When a zero-bias junction of w-Al0.67Sc0.33N(0001) with Ti-terminated TiN(111) on both sides (8 cation planes thick, ordered alloy with zigzag chains of the rarer cation, rock-salt TiN strained to fit the film, abrupt single-domain model, polarized from bottom to top, with one added H atom in the bottom electrode, one per 55 Å², neutral cell, planes counted from the interface that the polarization points away from) is calculated with r2SCAN+rVV10 (remark: not checked against measurements; the electrode is strained by up to 5.6%), the layer-resolved defect-induced band shift vs. EF (cation layer 7) is 0.01 eV and the layer-resolved defect-induced band shift vs. EF (cation layer 8) is 0.01 eV.